Simulation summary

U₄Se₃S₅ [No. 6] | r2SCAN | calculated minimum direct band gap: 0.24 eV
MoSi2N4 [P63/mmc], no spin | r2SCAN | calculated minimum direct band gap: 2.23 eV
Mg₃Pt₅O₁₂ [No. 47], NM calculation | r2SCAN | calculated minimum direct band gap: 0.64 eV
BaMgSi [Pnma] | HSE06 | calculated minimum direct band gap: 0.35 eV
CsPO₃ [No. 4] | r2SCAN | calculated minimum direct band gap: 5.88 eV
rocksalt CsF [No. 225] | r2SCAN0 | calculated minimum direct band gap: 8.55 eV | crystallographic density Dx: 4.71 g/cm³ | signed distance to the hull of all other phases (positive above): -361 meV per atom; vs expt.: density 4.627 g/cm³ (NaCl structure)
Cs2SnTe3 [C2/m] | HSE06 | calculated minimum direct band gap: 1.74 eV
Tl₂Ba₃O₅Br₂ [No. 139] | HSE06 | calculated minimum direct band gap: 1.60 eV
K2NaTlF6 [Fm-3m] | HSE06 | calculated minimum direct band gap: 5.70 eV
Cs₂PuO₂Cl₄ [No. 12] | r2SCAN+rVV10 | calculated minimum direct band gap: 1.40 eV
K₂PtAs₂ [No. 63] | HSE06 | calculated minimum direct band gap: 1.89 eV
LuHfTaO₆ [No. 15] | r2SCAN | calculated minimum direct band gap: 4.52 eV
LiCuHgBr₄ [No. 82] | HSE06 | calculated minimum direct band gap: 2.20 eV
Cs3(SeO4)F [P-43m] | HSE06 | calculated minimum direct band gap: 6.03 eV
Rb₂CuFeCl₆ [No. 225] | r2SCAN+U+rVV10 | calculated minimum direct band gap: 0.60 eV
LuAl(BO₃)₂ [No. 148] | r2SCAN | calculated minimum direct band gap: 6.54 eV